DFT results

At the RPBE//r2SCAN+rVV10 level, the ligand transfer F* + SiBr4 → Br* + SiFBr3, which hands Br to a top La atom (originally bonded to 9 F) on LaF3(0001) (1.33 nm² cell) (remark: r2SCAN+rVV10 missed its lab check on barriers) shows an activation barrier relative to the adsorbed state of 0.65 eV, a transition state energy with respect to the separated reactants of 0.99 eV, a backward barrier from the adsorbed product state of 1.06 eV and an overall activation energy with desorption included, taken as the largest climb from any state to a later one of 0.99 eV.